DFT results

1. MgYAl in P-62m, (10-10) surface, 19.0 Å film: LDA theoretical band-gap energy 0.00 eV